PBE predicts that TaNbC2 (No. 187) has a volume per atom of 13.2 Å³ per atom.

PBE+D3(BJ) gives a sheet of Nb3MoS8 (R3m) (1 layer) a vacuum work function of 6.05 eV.

In experiments on TiO2 (phase not stated), the formation enthalpy is -912 kJ/mol (rhombic form). SCAN gives titanium dioxide-II (remark: doubtful: it includes the strain energy of another functional's geometry) a formation energy of -3.39 eV per atom.

WC gives a (110)-oriented surface of Co2FeAl (No. 225) (6.0 Å thick layer) a vacuum work function of 4.65 eV.

vdW-DF2 predicts that a (100)-oriented surface of TaMoC2 (No. 44) (4.4 Å thick layer) (remark: doubtful: it includes the strain energy of another functional's geometry) has a specific surface energy of 2.67 J/m^2.

PBEsol predicts that the point defect O_{N} (next to 3 Al and 1 Sc) in ScGaAl2N4 (No. 6) (+3% biaxial strain in the (010) plane ({11-20} of the parent hexagonal lattice), 1 in 16 substituted) has a calculated width of the largest electronic gap close to EF of 2.483 eV and a calculated energy of the lowest unoccupied state relative to the highest occupied state of 0.000 eV.

PBEsol predicts that a (001)-oriented film of dicalcium cuprate (ca. 12 Å thick) has a lattice parameter a of 3.236 Å, a lattice constant b of 3.781 Å, an average nearest-neighbor distance of 2.058 Å and a thickness between the outermost atoms of 9.927 Å.

SevenNet-0 (machine-learned potential) predicts that NiCu2Al (F-43m) has a volume per atom of 12.0 Å³ per atom.

r2SCAN predicts that the point defect V_{Mg}^{×} in MgZn2Te3 (No. 44) (30-atom supercell, referenced to the pure elements) (remark: doubtful) has an E_form of 3.80 eV.

LDA predicts that a (110)-oriented surface of Li2AgPb (No. 216) (9.4 Å thick layer) (remark: doubtful: it includes the strain energy of another functional's geometry) has a specific surface energy of 0.78 J/m^2.

PBEsol gives TaNbO5 (No. 2) (remark: doubtful) a harmonic mean of the directional hole effective masses of 4.120 m₀.

SevenNet-l3i5 (machine-learned potential) gives Ba2SrZr2Nb2O12 (No. 166) a formation energy of -2.98 eV per atom.